compound; symmetry; system; theory; remark; result
NaMnCl3; R-3; (10-11) surface, 16.2 Å film; HSE06; -; ionization energy 7.0 eV
orthorhombic CuPd3Zn; No. 63; -; TM; doubtful: it includes the strain energy of another functional's geometry; formation enthalpy -0.3 eV per atom